r²SCAN ΔSCF run on wurtzite GaN [P63mc], As on N's site next to Be on Ga's site, charge -1, atom: Be with 3 N at 1.78 Å and 1 As at 2.12 Å, part of the defect (remark: such values missed their lab check, which had only other elements) finished: Be 1s XPS chemical shift vs. Be on the Ga site (q = -1) = -0.53 eV
HSE06 ΔSCF on r²SCAN geometries run on 4H-SiC, Be incorporated on the Si sublattice adjacent to O incorporated on the C sublattice, 4H polytype, charge 0, on the C site with 4 Si at 1.88 to 1.90 Å and the Si site with 4 C at 1.88 to 1.89 Å, atom: Be with 3 C at 1.79 to 1.80 Å, part of the defect (remark: such values missed their lab check, which had only other elements) finished: Be 1s XPS chemical shift vs. Be on the Si site (q = -2) = 1.50 eV